DFT results

Ge2Mn2Pu in No. 139 by DFT-r2SCAN -> formation energy -0.52 eV per atom
Ga2HLa in No. 156 by DFT-PBE -> calculated band gap 0.00 eV